Calculated properties

Formula, Symmetry, Case, Method, Calculated largest spacing between adjacent energy levels near the Fermi level [eV], Calculated HOMO-LUMO gap [eV], experimental value
MgZnO2, P-4m2, "Sb substituting for Mg, 1 in 8", LDA, 1.765, 0.000, Mg0.5Zn0.5O (alloy): band gap = 4.5 eV (film)
cubic manganese hexafluorozirconate, "Fm-3m, No. 225", "In substitutional on Zr (In_Zr), on 1 of 4 sublattice sites", GGA-PBEsol, 1.732, 0.000, -